Crystal, System, Theory, Mean length of the Ta–O bonds to the ligand's carboxyl donors [Å], d_avg(Ta–OH) [Å], Mean tantalum–oxygen distance for inner-sphere water ligands [Å], Total number of HBs donated to the outer solvating waters, no. of H-bonds accepted from outer H₂O
aqueous [Ta(C5H8NO4)(OH)4(H2O)], "octahedral, singlet, ligand bound by 1 carboxyl O, protonated at amine N; ligand, in any protonation state: L-glutamate", B3LYP-D4/C-PCM with 12 explicit outer waters, 2.052, 1.951, 2.208, 5, 5